Simulation summary

Formula & Symmetry & Case & Functional & Number of unpaired electrons in the -1 charge state \\
\hline
La$_{2}$MoO$_{6}$ & #142 & interstitial Mo (Mo$_{i}$) & r²SCAN with HSE06 band edges & 1 \\